DFT results

Crystal & Symmetry & Case & Method & Remark & Substitution energy E_sub [eV] \\
\hline
Fe2Al3Si (iron aluminum silicide) & No. 227 & Ge_Si center, substituted fraction x = 1/4 & AM05 & doubtful: it includes the strain energy of another functional's geometry & 1.02 \\
Cu2Sb2S5 & - & Cd_Sb center in a sheet, substituted fraction x = 1/8 & r²SCAN+D3(BJ)-ATM & doubtful: the cells may differ in a second way, such as a distortion that only some of them made, so their differences needn't come from the stated change & 0.13 \\
Rb3FeO3 (rubidium iron oxide) & No. 12 & Ni_Fe center, substituted fraction x = 1/4 & DFT-HSE06 & - & 1.97 \\
TaCr2 intermetallic & No. 227 & Re_Ta center, substituted fraction x = 1/8 & MACE-MPA-0 (machine-learned potential) & - & 0.34 \\
Pt5PbSi & P4/mmm & As substituting for Si, 1 in 4 & r²SCAN+SOC & - & 1.78 \\
D024 TiPd3 & P63/mmc & Au substituting for Ti (site 2 of 2), 1 in 12 & DFT-r2SCAN & doubtful & 1.53 \\
HfTaSe (hafnium tantalum selenide) & No. 129 & W_Ta center, substituted fraction x = 1/8 & PET-OMat-S (machine-learned potential) & doubtful: it includes the strain energy of another functional's geometry & 0.23 \\
Be2Ge2P3As & No. 5 & B_Be center, substituted fraction x = 1/8 & DFT-PBEsol & doubtful & 1.18 \\
LaYAgAl intermetallic & No. 99 & In_Al center, substituted fraction x = 1/8 & TM & doubtful: it includes the strain energy of another functional's geometry & -0.27 \\
Mg3Pt4Zn intermetallic & No. 12 & Pb_Mg center (next to 8 Pt and 4 Zn), substituted fraction x = 1/12 & BEEF-vdW & doubtful: it includes the strain energy of another functional's geometry & 2.36 \\
In5Ga3Se8 (indium gallium selenide) & No. 6 & Sb_Se center (site 8 of 8), substituted fraction x = 1/16 & SOGGA11 & doubtful: it includes the strain energy of another functional's geometry & 2.32 \\
SnGe2Si5 & No. 38 & C_Sn center, substituted fraction x = 1/4 & PET-MAD-S 1.6 (machine-learned potential) & - & 1.08 \\
chalcopyrite MgGeP2 & - & Au_Ge center, substituted fraction x = 1/8 & DFT-r2SCAN & - & 2.51 \\
PdGeS2Se & No. 12 & O_S center (2-fold site), substituted fraction x = 1/12 & DFT-PBEsol & doubtful: it includes the strain energy of another functional's geometry & -1.40 \\
mitrofanovite Pt3Te4 & No. 166 & Ag_Pt center (next to 3 Pt and 3 Te), substituted fraction x = 1/12 & PET-OMAD-S (machine-learned potential) & - & 1.09 \\
Ta3Ni intermetallic & No. 223 & Hf_Ta center, substituted fraction x = 1/24 & r²SCAN+SOC & - & -0.03 \\
Ti5Se4 (titanium selenide) & No. 87 & Ni_Ti center (12-fold site), substituted fraction x = 1/15 & DFT-PBEsol & - & 0.85 \\
Sc2VNi9 intermetallic & No. 123 & Zr_V center, substituted fraction x = 1/4 & DFT-PBEsol & - & -0.51 \\
RbCl2F & Cm & S substituting for F, 1 in 9 & DFT-r2SCAN & - & 3.25 \\
stannite Cu2HgSnS4 & - & As_Cu center, substituted fraction x = 1/8 & DFT-HSE06 & - & 3.03 \\
β-Sr2SiO4 & - & Ag_Sr center (8-fold site), substituted fraction x = 1/8 & r²SCAN+D3(BJ) & - & 7.94 \\
Cd6S5Se & No. 146 & Zn_Cd center (site 1 of 4), substituted fraction x = 1/12 & DFT-PBEsol & - & -0.27 \\
gamma-MoC & No. 187 & Pd_Mo center, substituted fraction x = 1/18 & r²SCAN+SOC & - & 3.46 \\
Y4Zn3Sn intermetallic & No. 166 & Zr_Y center (next to 1 Sn, 6 Y and 7 Zn), substituted fraction x = 1/16 & DFT-r2SCAN & - & 0.56 \\
CaPd2GeSi & No. 107 & Sn_Si center, substituted fraction x = 1/5 & DFT-r2SCAN & - & 0.49 \\
Ga4NAs2Sb & No. 121 & O_N center, substituted fraction x = 1/4 & DFT-HSE06 & doubtful: it includes the strain energy of another functional's geometry & -1.14 \\
GeSb4S7 & No. 11 & Cl_S center (site 6 of 7), substituted fraction x = 1/28 & vdW-DF2 & doubtful & -0.24 \\
K8Na3Tl13 intermetallic & No. 166 & Ba_K center (12-fold site), substituted fraction x = 1/8 & DFT-r2SCAN & - & -0.55 \\
YCu3Ga2 intermetallic & No. 191 & Zn_Ga center, substituted fraction x = 1/12 & DFT-r2SCAN & - & 0.28 \\
Sc2Hf3NbN6 & C2/m & P substituting for N (site 1 of 2), 1 in 18 & MACE-MPA-0 (machine-learned potential) & - & 2.62 \\
Rb2SnAs2 (rubidium tin arsenide) & No. 72 & Te_As center, substituted fraction x = 1/12 & DFT (LDA) & doubtful: it includes the strain energy of another functional's geometry & -0.14 \\
V2GaC MAX phase & - & Cu_Ga center, substituted fraction x = 1/8 & DFT-r2SCAN & - & 1.00 \\